KAsO2 (Ama2)
functional: HSE
calculated band gap: 5.2 eV

TlI5 (P-1, No. 2)
functional: r2SCAN+rVV10
calculated band gap: 0.8 eV

SrNiAl2Si (I4mm, No. 107)
functional: r²SCAN
calculated band gap: 0.0 eV

Tl2Cu2TiS4 (P42/mcm, No. 132)
functional: HSE
calculated band gap: 1.8 eV

NdSBr (P21/c, No. 14)
functional: HSE
remark: 4f levels left out
calculated band gap: 3.5 eV

LiMoO3(OH)·H2O (P21, No. 4)
functional: HSE
calculated band gap: 3.9 eV

Rb2Hg3S4 (Ibam, No. 72)
functional: r2SCAN+rVV10
calculated band gap: 2.1 eV

BaSr2GeBr2 (P-3m1, No. 164)
functional: HSE
calculated band gap: 0.9 eV

SrCu2Ga (R-3m, No. 166)
functional: r2SCAN+rVV10
calculated band gap: 0.0 eV

KInWO4 (C2/m)
functional: HSE
calculated band gap: 3.6 eV

CaAl4O7 (C2/c, No. 15)
functional: HSE
calculated band gap: 5.9 eV

TlSbO3 (Fd-3m, No. 227)
functional: G0W0 with spin-orbit coupling
calculated band gap: 1.3 eV

NaNb4O6 (P4/mmm)
functional: r²SCAN
calculated band gap: 0.0 eV

CdTlAs (P4/nmm)
functional: GGA-PBE
calculated band gap: 0.0 eV

CaMn2N2 (P-3m1, No. 164)
functional: r2SCAN+rVV10
calculated band gap: 0.3 eV

PbThF6 (P-6m2, No. 187)
functional: HSE
calculated band gap: 5.8 eV